First-principles data

r²SCAN+rVV10 predicts that AgGaTe3 (No. 15) has a hole mass (at 9° from the normal to the bc plane) of 0.16 m_e, a hole mass (at 9° from c) of 0.39 m_e and a hole mass (along b) of 3.6 m_e.